Q: What does optB86b-vdW give for Pd1 Pt2 Sb2 in R-3m (+2% axial strain in the [1-100] direction)?
A: The density of states within about 0.2 eV of the Fermi level is 0.373 states/eV per atom.